[r2SCAN+rVV10] ferroelectric Pca2_1 ZrO2(111) film sandwiched between Ru(0001) electrodes under short-circuit conditions, 6 cation planes thick, hcp Ru strained to fit the film, abrupt single-domain model, polarization counted from cubic fluorite, with 1/2 H added for each outermost cation at its top interface, polarized toward the top interface, planes counted from the interface that the polarization points away from (remark: not checked against measurements): average cation charge from Bader analysis in cation layer 1 = 2.58 e, average cation charge from Bader analysis in cation layer 2 = 2.68 e, average cation charge from Bader analysis in cation layer 3 = 2.68 e, average cation charge from Bader analysis in cation layer 4 = 2.68 e, average cation charge from Bader analysis in cation layer 5 = 2.68 e, average cation charge from Bader analysis in cation layer 6 = 2.56 e
[HSE06 ΔSCF on r2SCAN+rVV10 geometries] surface-fluorinated (-111)-oriented monoclinic HfO2 (fluorine areal density 18.3 nm⁻²), Hf atom (bonded to 4 I, and to 2 F of the surface) of intact adsorbed HfI4, coverage 0.76 per nm² (remark: its lab check passed, but had no case like this; the surface is metastable, as it has a lower form; at best metastable, as a reacted form is lower; a bond of the surface opens; less sure for a transition metal in a compound): Hf 4f7/2 BE shift from the substrate signal = -0.80 eV
[GGA-PBEsol] CaF2 (Fm-3m), Si migration by the interstitial mechanism, path: the lowest for long-range travel, charge 0 (remark: a rival form or path lies close; not checked against measurements): minimum eigenvalue of ΔP_ij = P_ij(saddle) − ⟨P_ij(ground state)⟩, averaged over orientations, P being the elastic dipole tensor (positive for expansion) = -4.1 eV, ΔP_2 (ΔP_1 ≤ ΔP_2 ≤ ΔP_3), principal values of the saddle-point elastic dipole minus the orientation-averaged ground-state dipole, positive = expansive = -1.6 eV, max. principal value of the migration dipole tensor, transition state minus orientational average of the ground state (> 0 for expansion) = 8.0 eV
[r2SCAN+rVV10] cluster of 2 Rh atoms on the bare IrO2(110) surface, lowest form found, unreacted with the surface (remark: this method missed its lab check; may include a change of the surface itself; the thin slab distorts): cluster binding energy per atom vs. separated adatoms on the surface (positive = bound) = 0.50 eV, detachment energy of one atom to an isolated adatom = 1.00 eV, E/atom above the bulk metal = 1.33 eV, average binding energy per atom of the supported cluster, free-atom reference (positive = bound) = 4.46 eV
[rev-vdW-DF2] clean (10-10) facet of AlN, ordered monolayer of the amine C12H27N (R-NH2 → RNH2*, R = dodecyl), 2.59 molecules per nm², 2 per cell (remark: this kind of calculation missed its lab check; such tilts were far too large; protons moved, so the layer isn't quite the equation's product): tail tilt ⟨θ⟩ from the surface normal = 63 °
[HSE] rutile GeO2 (P42/mnm), Cr migration by the interstitial mechanism, path: the lowest for long-range travel along one line, charge +3 (remark: a rival form or path lies close; the supercell may bias an open shell's anisotropy; not checked against measurements): biaxial strain sensitivity of the activation energy for migration, (001) plane, tension positive = 134 meV/%, lowest (signed) strain coefficient of the migration energy among orientations, under uniaxial tension along [100] = -95 meV/%, (∂E_m/∂ε)_max over orientations, uniaxial stress along [100], tension positive = 169 meV/%
[HSE06 + one-dimensional multiphonon theory] 4H-SiC (P63mc), P on C's site next to Sc on Si's site, on the quasi-cubic site of C and the quasi-cubic site of Si, net spin 1 μB at charge +1 and 0 μB at charge 0 (remark: near or past the s-wave limit, so it only shows fast capture; such values missed their lab check badly, and real capture can be far faster): hole capture cross section by direct multiphonon emission at room temperature for the defect in charge state 0 = 3.8e-14 cm², hole capture cross section by direct multiphonon emission at 150 K for the defect in charge state 0 = 5.5e-14 cm², hole capture cross section by direct multiphonon emission at 450 K for the defect in charge state 0 = 2.9e-14 cm², hole capture coefficient C_p at room temperature by direct multiphonon capture, initial charge state 0 = 3.4e-07 cm³/s, E_a of the hole-capture cross-section σ_p(T) around 300 K (initial charge state q = 0) = -0.02 eV
[rev-vdW-DF2] pristine Rh(111), band of the antisymmetric Mo-O stretch of O bonded to Mo and Rh (one mode per cell) at the reacting site before the step MoO2Cl* → MoO2* + Cl* (earlier: MoO2Cl2 dissociates at its bond to Cl), 1.0 nm² cell (remark: not checked against measurements): IR intensity per cell with the field normal to the surface = 0.0 km/mol
[r²SCAN] •Ga≡N3 defect near the interface of Si3N4 on polar-face Al0.25Ga0.75N, 0.6 Å into the Al0.25Ga0.75N from interface 1, the metal face, (0001), of Al0.25Ga0.75N against Si3N4, total charge 0, reaction: Ga• + H2 → Ga-H + H (remark: one path at one site in one model; an end point may not be fully relaxed; not checked against measurements): energy of the separated products relative to the separated reactants = 1.13 eV
[HSE] ordered GeSe0.25S0.75 (P-1), zirconium-for-germanium substitution (Zr_Ge), an ordered alloy, on the 2i site with 2 S + 1 Se neighbours at a mean 2.48 Å: photoluminescence linewidth at room temperature for recombination of a conduction-band electron with the defect in charge state +2 = 0.27 eV
[HSE] an O vacancy in amorphous In-Si oxide (In:Si = 14:1), mean over 11 sites with 4 In around the O site (remark: a learned potential made the glass; not checked against measurements; the RPA puts such levels lower in energy; leaves out sites that trap nothing; some of its traps are shallow in r2SCAN, and may ionise in a larger cell): (2+/0) CTL below the CBM = -0.66 eV, E_c − E(+2/0), both charge states taken after any downhill hop = -0.74 eV
[RPBE//rev-vdW-DF2] CN* on N-precovered Ir(111), 5.8 N nm⁻², 1.03 nm² cell (remark: the same calculation in rev-vdW-DF2 missed its lab check on clean surfaces): formation energy referenced to gas-phase CH4, NH3 and H2 = 3.14 eV, E_ads − E_ads(clean surface), positive if weaker = 0.21 eV